Calculated properties

Crystal	Space group	Case	Theory	Remark	Result
*TaBr3 → *TaBr2 + *Br on Al3Ta(110) (Al-terminated)	-	-	r2SCAN+rVV10//rev-vdW-DF2	this method puts whole depositions too far uphill	reaction energy (each species adsorbed separately) -0.01 eV
gold	Fm-3m, no. 225	free-standing (111) nanofilm (thickness 0.95 nm), 4 ML thick	PBEsol on rescaled r2SCAN geometries	-	density of states at the Fermi level 0.301 states/(eV atom)
gas-phase EI fragmentation pathway C3F3 + e⁻ → [CF2]⁺ + C2F + 2e⁻	-	parent molecule: trifluoropropargyl radical	ωB97M-V//ωB97X-D3(BJ)	not checked against measurements	thermochemical threshold energy at 0 K 15.31 eV
non-crystalline HfO2 with 6.7 surface OH groups per square nanometer	-	tetrakis(tert-butoxo)hafnium adsorbed on a full inhibitor layer of butanethiol (bound by BuSH + OH* → C4H9S* + H2O; 3.3 per nm²), less one molecule per cell,, slab cell with a surface area of 1.19 nm²	optB88-vdW//r2SCAN+rVV10	not checked against measurements; crowded by its periodic images; one patch of a glass that a learned potential made	molecular adsorption energy (negative if bound) -1.43 eV
HfO2:La (Pca2₁, 18.8% cation-site substitution, 4.69% of O sites vacant for charge balance)	-	zero external stress, random alloy modelled by one Hf26La6O61 SQS	r2SCAN	the polar phase is strongly distorted	mean static permittivity (at fixed strain) 24.0; static permittivity along the long axis a (at fixed strain) 23.2; static permittivity along b (at fixed strain) 23.4; static permittivity along the polar axis c (at fixed strain) 25.5
bare TiN(100)	-	reaction [C4H9S]* + Zr(NMe2)4 → NMe2* + [C4H9S]Zr(NMe2)3 (Zr(NMe2)4 = tetrakis(dimethylamido)zirconium) at a full inhibitor layer of butanethiol (bound by BuSH → C4H9S* + ½ H2; 5.6 per nm²), less one molecule per cell,, 1.78 nm² cell	optB88-vdW//r2SCAN+rVV10	not checked against measurements; a higher saddle may lie on the way; from a constrained structure, not a true saddle; its electronic state is in doubt; the reference layer relaxed to a lower form	activation barrier (from the adsorbed state) 3.39 eV
free-standing ZrO2 slab (parent phase: tetragonal P42/nmc, orientation: (110), cation layers: 6)	-	NH3 adsorbed on both surfaces at 1 per 26 Å² each, indexed to lattice parameters 3.6, 3.6 and 5.2 Å	one-shot HSE06 on r2SCAN+rVV10 orbitals and geometries	not checked against measurements	energy of the crystal that it was cut from relative to the bulk monoclinic (P21/c) phase 96.6 meV per cation
the gas-phase dissociation Hthd⁻ → (CH3)3CC(O)CHC(OH)C(CH2)(CH3)2 + H⁻	-	parent molecule: 2,2,6,6-tetramethyl-3,5-heptanedione (enol)	ωB97M-V//ωB97X-D3(BJ)	not checked against measurements; more diffuse functions might bind the anion more; the ion is at best metastable; a dipole-bound anion wouldn't show in this basis	dissociation energy at 0 K 3.58 eV
an O vacancy with added H near the interface of amorphous Al2O3 on amorphous InGaZnO4	-	2.5 Å into the amorphous InGaZnO4 from interface 2	r2SCAN	one site in one model; shallow levels aren't counted; the passivant doesn't stay bonded at the defect; includes a wider rearrangement of the stack; its depth differs with its charge	stable charge across the gap of amorphous InGaZnO4 3 e
non-crystalline SiCN hydrogenated to 39 at.% H (cell formula Si36N22C28H54)	-	reaction Si-H + CH3OH → Si-OCH3 + H2 of one molecule with one Si-H bond, one representative site: d(Si–H) = 1.49 Å, attacked Si neighbors 1 H + 2 N + 1 C, leaving H neighbors 1 Si	PBE0-D3(BJ) on r2SCAN+rVV10 geometries	the glass is a bond-switching model	theoretical gap of the cell at Γ (before the molecule comes) 5.67 eV; theoretical gap of the cell at Γ (with the molecule beside it, before it reacts) 5.70 eV; theoretical gap of the cell at Γ (at the transition state) 5.57 eV; theoretical gap of the cell at Γ (in the product) 5.67 eV
aqueous [Si(C4H3O5)(OH)3]²⁻	-	tetrahedral, singlet, ligand bound by 1 alcohol O; ligand, in any protonation state: L-malate	B3LYP-D4/C-PCM with no outer waters	-	O-H bond length of the most positive H 0.968 Å; zero-point energy 312.9 kJ/mol; coordination number of Si 4
β-Ga2O3	C2/m	W on Ga's site, on the 4i site with 6 O neighbours at a mean 2.00 Å, with chemical potentials relative to the elements of 0 eV for W and 0 eV for Ga	r2SCAN with HSE06 band edges	not checked against measurements	formation energy with Fermi level at valence band top (charge +2) -4.47 eV; formation energy with Fermi level at valence band top (charge +1) -1.47 eV; formation energy with Fermi level at valence band top (charge 0) 2.53 eV; formation energy with Fermi level in mid gap -0.27 eV
pristine (0001) facet of α-phase Al2O3	-	surface Al atom (bonded to 3 O, and to F of the adsorbate; 0.2 Å above the adsorbate-free surface's top heavy atom) beside intact adsorbed CF3COOH, θ = 0.73 nm⁻²	HSE06 ΔSCF on r2SCAN+rVV10 geometries	its lab check passed, but had no case like this; at best metastable, as a reacted form is lower; a bond of the surface opens	core-level Al 2p3/2 binding-energy shift (relative to the substrate's own line) 0.36 eV
fourth transition state in the aqueous cleavage of the Si-O bond of SiF3-OSi(OH)3 (a cluster model of SiO2) by water (helped by H2PO4⁻)	-	3 further explicit waters, etchant at 1 mol/L, associative path; at this point: Si-O breaks	ωB97M-V/SMD//B3LYP-D4	-	Si-O Wiberg bond order (bond to the leaving group) 0.25; intrinsic atomic orbital charge on the central Si 2.05 e; intrinsic atomic orbital charge on the leaving O -0.87 e
bare Mo(110)	-	ordered monolayer of the phosphonic acid C8H19O3P (R-PO(OH)2 → RPO3* + H2, R = octyl)	r2SCAN+rVV10 on rev-vdW-DF2 geometries	not checked against measurements; a small difference, which magnifies errors	reaction energy per added molecule (on going from 3.58 to 4.09 per nm², negative if favourable) -3.2 eV; reaction energy per added molecule (on going from 4.09 to 4.77 per nm², negative if favourable) -3.7 eV
amorphous multicomponent oxide with In, Ga and Zn cations in a mole ratio of 2:1:1	-	O atom (bonded to 2 In, 1 Ga and 1 Zn at 1.86 to 2.53 Å), quenched structure 6, no defects	HSE06 on r2SCAN geometries	such values missed their lab check; a learned potential made the glass	quadrupole coupling C_Q of ¹⁷O -2.45 MHz
orthorhombic dinickel silicide	-	-	PBEsol	not checked against measurements	electron-phonon coupling constant λ 0.283; transport electron-phonon coupling constant λ_tr (along a) 0.303; transport electron-phonon coupling constant λ_tr (along b) 0.301; transport electron-phonon coupling constant λ_tr (along c) 0.309; logarithmic average phonon energy ω_log 18.4 meV
MgAl2O4 spinel	Fd-3m	Mo on Mg's site, with the pure elements as reservoirs	rev-vdW-DF2 with HSE06 band edges	not checked against measurements	formation energy with Fermi level in mid gap 5.75 eV; most stable charge with Fermi level in mid gap 2 e
a-SiN:H ([H] = 20 at.%, cell composition Si44N62H26)	-	reaction Si-H + NH3 → Si-NH2 + H2 of one molecule with one Si-H bond, at one 1.46 Å bond picked as typical, with the attacked Si bonded to 1 H and 3 N, and the leaving H to 1 Si, at the transition state	r2SCAN+rVV10	the glass is a bond-switching model	Bader charge of the attacked Si 2.99 e; Bader charge of the leaving H -0.48 e; Bader charge of the molecule's N -1.50 e; Bader charge of the transferred H 0.36 e
the third intermediate in the aqueous cleavage of the Ga-O bond of Ga(OH)2(H2O)-OZn(OH)(H2O)2 (a cluster model of an oxide of In, Ga, Zn or Sn, such as IGZO or ITO) by oxalic acid	-	3 further explicit waters, etchant at 1 mol/L, a path on which the metal first binds the new group; at this point: with the bond whole and a new group other than water on the metal	B3LYP-D4/C-PCM	-	Ga-O distance (bond to the leaving group) 2.135 Å
Se interstitial inside the layer of free-standing monolayer 2H-WSe2	-	-	r2SCAN+rVV10	the same atoms are lower as another defect; such values missed their lab check	transition level above valence band (+2/+1) -0.30 eV; transition level below conduction band (+2/+1) 2.00 eV; transition level relative to the vacuum level (+2/+1) -5.65 eV; transition level above valence band (+1/0) 0.58 eV; transition level below conduction band (+1/0) 1.12 eV; transition level relative to the vacuum level (+1/0) -4.76 eV
reaction Rh(EtCp)(chd)(g) → Rh(s) + chd(g) + 7/6 C6H6(g) + H2(g)	-	chd: 1,3-cyclohexadiene	ωB97M(2) with measured sublimation enthalpies	the same calculation in ωB97M-V missed its lab check	reaction enthalpy at 298 K 0.58 eV
Hf0.5Zr0.5O2:Sc (Pca2₁, 6.25% cation-site substitution, 1.56% of O sites vacant for charge balance)	-	uniform cation-plane-crossing switching path through Pbcm (oxygen crosses), (111) film, ε_biax = +1%, one quasirandom Hf15Zr15Sc2O63 cell	HSE06 on r2SCAN+rVV10 geometries	-	theoretical band gap (at the transition state) 5.0 eV
Mo2N (fcc metal with ordered N in half of its octahedral holes)(001) / bcc W(110) junction	-	from bottom to top, interface supercell of 3:8 surface cells, strain no more than 2.7%, close-packed rows 8° off those of the crystal before	r2SCAN	an idealized interface	net Bader charge per area of the lower Mo2N -0.8 e/nm²; net Bader charge per area of the upper W 0.8 e/nm²
Co(CH3CH(CH2)NC(CH3)NCH(CH3)CH3) adsorbed on Al/Co-terminated CoAl(110)	-	-	rev-vdW-DF2	the program warned about an electronic state	net Bader charge on the adsorbate -1.15 e; work function change on adsorption (one adsorbate per 1.6 nm²) -1.06 eV; highest harmonic wavenumber of the adsorbate 3061 cm-1
MgO	Fm-3m	As on O's site, charge -1, no free-carrier scattering, 1e20 defects/cm³	HSE06 (partly with r2SCAN force constants) + T-matrix and Boltzmann transport	the same calculation in r2SCAN missed its lab check on dopants that give free carriers; the defect's scattering is probably a little low	reduction of the lattice thermal conductivity at 300 K 34 %; added thermal resistivity at 300 K 9.5 m K/kW
α-cristobalite SiO2(101) with 2.4 OSiMe3 and 2.4 OH per nm²	-	C atom (in C5H8O2; bonded to 3 H and C; one of 2 alike) of reacted acetylacetone (enol) (turned into C6H11O2 (with CH3 from the slab, on Si)), coverage 0.61 per nm²	HSE06 ΔSCF on r2SCAN+rVV10 geometries	not checked against measurements; one of several forms of this termination; other products may be lower	core-level C 1s binding-energy shift (relative to C bonded to 3 H and C in gaseous Hacac, 1.50 Å from its heavy neighbour) -1.54 eV
first intermediate in Si–Ge bond rupture by aqueous OH⁻ attack on a SiH3–GeH3 cluster representing SiGe	-	3 further explicit waters, etchant at 1 mol/L, associative path; at this point: adduct	ωB97M-V/SMD//B3LYP-D4	-	Si-Ge Wiberg bond order (bond to the leaving group) 0.64; intrinsic atomic orbital charge on the central Si 0.76 e; intrinsic atomic orbital charge on the leaving Ge -0.09 e; Si-O Wiberg bond order (new bond) 0.46
amorphous Si3N4 capped with amorphous Al2O3	-	O atom (bonded to 2 Si at 1.70 to 1.78 Å and 1 Al at 1.98 Å; 0.7 Å into the amorphous Si3N4 from the interface) in a stack	PBEsol ΔSCF on HSE06 geometries	atoms' shifts narrowly missed their lab check; one small model of the interface; the band offset between the layers probably has the wrong sign	core-level O 1s binding-energy shift (relative to the mean line inside the amorphous Al2O3) 1.46 eV; initial-state part of the O 1s shift (relative to the mean line inside the amorphous Al2O3) 1.76 eV; final-state (screening) part of the O 1s shift (relative to the mean line inside the amorphous Al2O3) -0.30 eV
gaseous GaMe2(dmae)⁺	-	doublet, cation of: (2-dimethylaminoethoxo)dimethylgallium	ωB97X-D3(BJ)	-	zero-point energy 5.922 eV
solid Ga(C8H19Sb)(tBu)3 (C8H19Sb has SMILES C[CH2][Sb]([CH2]C)[C](C)(C)C)	-	crystalline molecular solid, P21/c symmetry, primitive-cell Z = 4	r2SCAN-D4//rev-vdW-DF2	the same calculation in rev-vdW-DF2 missed its lab check on differences between like compounds	static sublimation energy (no vibrations) 111.4 kJ/mol; sublimation enthalpy at 298 K (estimated as the static energy minus 2RT) 106.5 kJ/mol; D4 dispersion part of the static sublimation energy 80.6 kJ/mol
amorphous InGaZnO4 with a low mass density of 5.24 g cm⁻³	-	O atom (bonded to 2 Ga and 1 Zn; 2.94 Å from the defect) at an O vacancy holding one H (charge -1; as H on metal; the missing O was bonded to 2 Ga and 1 Zn; nearest metals Ga at 1.8 Å, Zn at 2.0 Å, Ga at 2.8 Å, Zn at 3.1 Å and Zn at 3.6 Å)	r2SCAN	not checked against measurements; a learned potential made the glass; it may ionize in a larger cell; metals trap two of the electrons, and in HSE06 such forms are almost never as stable as charge +1; without the cell's charged background, about 0.2 eV higher per unit of positive charge; with the core hole its sign may differ	initial-state O 1s binding-energy shift (relative to its element's mean in the defect-free film) -0.06 eV; initial-state O 1s binding-energy shift (relative to the same atom without the defect) -0.05 eV